Formula	Case	Theory	Remark	Log10 of the rate constant of the reaction from the adsorbed state in s⁻¹ (250 °C)
methyl-functionalized amorphous SiO2 (model of SiOCH) with 2.8 Si-CH3/nm² and 1.4 OH/nm²	reaction [C2H3O2]* + Ru(chd)(CO)3 → [C2H3O2]Ru(chd)(CO)2* + CO (Ru(chd)(CO)3 = tricarbonyl(1,3-cyclohexadiene)ruthenium) at a full inhibitor layer of acetic acid (bound by AcOH + OH* → C2H3O2* + H2O; 0.7 per nm²), 1.45 nm² slab cell, gas phase at 10 Pa	transition-state theory on HSE06-D3(BJ)//r2SCAN+rVV10	not checked against measurements; an unconfirmed saddle; one patch of a glass that a learned potential made; the slab may have a lower form; with estimated vibrations	-4.3